DFT results

monoclinic Ni2CoPtB4 (Pm) by GGA-PBEsol => density 10.11 g/cm³, mean distance to the nearest neighbour 1.962 Å, lattice constant a 3.949 Å, lattice constant b 3.033 Å, lattice constant c 5.687 Å, β of the conventional cell 90.55 °
hexagonal SnInAu6 (P-6m2) by r²SCAN => density 15.67 g/cm³, mean distance to the nearest neighbour 2.940 Å, lattice constant a 5.905 Å, lattice constant c 4.968 Å, mean distance from the Au site to its 12 nearest neighbours 2.982 Å
triclinic GaCl3 (P-1), at a pressure of 2 GPa by r2SCAN+D3(BJ) => density 3.111 g/cm³, mean distance to the nearest neighbour 2.145 Å, shortest distance from Ga to its first shell of neighbours 2.100 Å, longest distance from Ga to its first shell of neighbours 2.352 Å, change in volume -17.54 % [experiment: GaCl3 (triclinic, P-1) at ambient pressure: density = 2.47 g/cm³]
orthorhombic MgPb2GeS4 (Pmm2) by r²SCAN => density 5.837 g/cm³, lattice constant a 3.917 Å, lattice constant b 5.740 Å, mean distance from the Ge site to its 6 nearest neighbours 2.750 Å